DFT results

compound, case, method, remark, log10[uptake rate on Co(0001) / uptake rate on SiO2] at 250 °C, log10[uptake rate on Co(0001) / uptake rate on SiO2] at 400 °C, log10[uptake rate on Co(0001) / uptake rate on SiO2] at 550 °C
bare Co(0001) versus amorphous SiO2 with 4.1 OH per nm², "initial uptake of WCl5 with no inhibitor, precursor at 10 Pa", transition-state theory on rev-vdW-DF2//r2SCAN+rVV10 (no better than guessing on published processes), "this method missed its lab check on sticking probabilities; first steps on ideal surfaces, not a film's selectivity; one patch of a glass that a learned potential made; the slab has a lower form; this approach missed its lab check on selectivity; uptake on Co(0001) may be too high", 1.3, 2.0, 2.3